Computed values

Rh3Se8 [R-3], r2SCAN structure by r2SCAN => product of bulk resistivity and electron mean free path for current along a, with constant mean free path 26.7 ×10⁻¹⁶ Ω m², ρ₀λ product along c (constant mean free path approximation) 142 ×10⁻¹⁶ Ω m², resistivity times electron mean free path (same λ for all states, from the directional mean of the conductivity) 36.7 ×10⁻¹⁶ Ω m²
Si(110) terminated by one H atom per outermost Si atom, reaction Si-H* + SiMe3(NMe2) → Si-SiMe3* + HNMe2 (ligand exchange on a hydrogen-ended surface), surface cell area 1.25 nm² by rev-vdW-DF2//r2SCAN+rVV10 (remark: not checked against measurements) => energy of adsorption before reaction, with negative values for bound states -0.43 eV, energy of reaction between isolated reactants and isolated products 0.31 eV, reaction energy to the adsorbed product state, referenced to the separated reactants, before desorption 0.00 eV, E_des of the gaseous product 0.32 eV
gas-phase reaction MoO2Br2 + Si(CH3)(OSiH3)3 → MoO(OSi(OSiH3)3)(CH3)Br2, second reactant: a molecular model of a methyl; surface modeled: a low-k organosilicate by transition-state theory with Eckart tunneling on ωB97M-V//ωB97X-D3(BJ) (ωB97X-V for some structures) (remark: not checked against measurements; another of the model's groups binds in the highest saddle, which may lie too low) => log₁₀[k∞(100 °C)/(cm³ molec⁻¹ s⁻¹)] -36.1, log₁₀[k∞(200 °C)/(cm³ molec⁻¹ s⁻¹)] -32.1, log₁₀[k∞(300 °C)/(cm³ molec⁻¹ s⁻¹)] -29.5, log₁₀[k∞(400 °C)/(cm³ molec⁻¹ s⁻¹)] -27.6
amorphous oxide with a metal composition of In:Ga:Zn = 5:1:6, O atom (bonded to 2 In and 2 Zn; 3.63 Å from the defect) (the higher in coupling of 2 such) at an O vacancy (charge 0; the missing O was bonded to 2 In and 2 Zn; nearest metals Zn at 1.7 Å, In at 1.8 Å, In at 2.0 Å, Zn at 2.4 Å and Zn at 3.1 Å) by LAK on r2SCAN geometries (remark: such values missed their lab check; a learned potential made the glass) => ¹⁷O quadrupole coupling constant (C_Q) 2.81 MHz
aqueous-phase deprotonation step [Si(C₄H₅O₆)(OH)₃] → [Si(C₄H₄O₆)(OH)₃]⁻ + H⁺, ligand, in any protonation state: L-tartrate by ωB97M-V/SMD//B3LYP-D4 with no outer waters and a literature proton hydration energy (remark: this method missed its lab check; the method's mean absolute error on like measurements is 4.1 log units) => dissociation constant (pKa, 25 °C) -0.4, ΔrG° at 25 °C -2.1 kJ mol⁻¹
hexagonal MgTlY [No. 189], at the r2SCAN equilibrium geometry by r2SCAN + Boltzmann transport with a constant mean free path (remark: this method missed its lab check; the mean Hall coefficient's sign depends on the scattering that is assumed; the bands' parts of the mean Hall coefficient nearly cancel, so unequal scattering could change even its sign; so anisotropic that a polycrystal's value can lie far from the mean) => ordinary low-field Hall coefficient RH for B ∥ a at 295 K (negative for electrons) -72.5 ×10⁻¹⁰ m³/C, low-field ordinary RH (295 K, H ∥ c) 125 ×10⁻¹⁰ m³/C, direction-averaged ordinary low-field Hall coefficient RH at 295 K (negative for electrons) -6.51 ×10⁻¹⁰ m³/C
cubic Ir [No. 225], vacancy-trapped hydrogen, H coordinated by 3 Ir, vacancy formation energy included, H referenced to gas-phase H₂ by r2SCAN (remark: not checked against measurements) => solution energy without ZPE correction 1.71 eV, dissolution energy including zero-point vibrational energy 1.75 eV
a free-standing (111) film of 8 cation layers cut from polar orthorhombic (Pca21) Hf0.5Zr0.5O2, polar axis c, Hf and Zr in alternate planes, with 4 × (O replaced by 2 F) on each face per 45 Å² cell by r2SCAN+rVV10 (remark: not checked against measurements; the k-mesh can miss a band edge) => bulk-based EA of the positively polarized surface 3.25 eV, E_vac − E_CBM(bulk) at the negative polar face 6.06 eV